Ni2Ti2Zn3 [R-3m, #166]; DFT-PBEsol; bulk modulus K: 135 GPa
V5Mo3 [P4/mmm], (110) surface, 6.4 Å film; DFT-r2SCAN; calculated energy gap: 0.0 eV
ZnW2Cu12 [C2/m]; PET-OMat-S (machine-learned potential); V/N: 13 Å³/atom
GaMgZn(110) slab [C2/m, #12], 11.1-Å-thick slab; r²SCAN+SOC (remark: doubtful); near-Fermi-level density of states (DOS, window half-width ≈ 0.2 eV): 0.305 states/eV per atom
GaNiPtRh [F-43m, #216], Cu-on-Pt substitution, 1 of 8 replaced; DFT-r2SCAN; lattice parameter a: 5.964 Å; mean distance between the dopant and its 8 nearest neighbours: 2.512 Å; change in average atomic volume: -0.625 %
In5NAsPSb2 [Pm]; DFT-PBEsol; V/N: 27 Å³/atom
CaCdO4SnZn [Pm, #6]; SOGGA; maximum zone-centre phonon frequency ω_max of the modelled cell: 536.4 cm⁻¹
Rb2CuAuO4 [Amm2]; DFT-PBEsol (remark: doubtful: it relaxed to a cell whose proportions differ from the given one's by over 8%); V/N: 20 Å³/atom
TaSi2 [P3112], Pd substituting for Ta, 1 in 9; DFT-r2SCAN; lattice parameter a: 4.747 Å; length of lattice vector c: 6.609 Å; mean distance between the dopant and its 10 nearest neighbours: 2.722 Å; change in average atomic volume: -0.312 %
K2PbSe4Sn2(010) slab [C2/m, #12], 6.2-Å-thick slab; DFT-r2SCAN; valence band maximum below the vacuum level: 4.5 eV
CuRh5(101) slab [P4/mmm, #123], 5.2-Å-thick slab; DFT-PBEsol; surface energy σ: 2.7 J m-2
sodium nickel oxide(010) slab [P2_1/c, #14], 7.5-Å-thick slab; DFT-HSE06; near-Fermi-level density of states (DOS, window half-width ≈ 0.2 eV): 0.239 states/eV per atom; spin polarization around the Fermi energy: 100 %; maximum spin magnetic moment on a single atom: 1.645 Bohr magnetons